DFT results

AlLa2LuO6 (R-3, #148), biaxial ε_∥ = -1.5%, (0001) plane
functional: PBE
volume per atom: 12.7 Å³/atom

AgInSn (Cm), +2% biaxial strain in the (010) plane
functional: PBE
volume per atom: 24.1 Å³/atom

AlInO3 (P63/mmc, #194)
functional: PBE
volume per atom: 11.4 Å³/atom

S5Ta2 (Pbam, #55)
functional: PET-MAD-S 1.6 (machine-learned potential)
volume per atom: 26.6 Å³/atom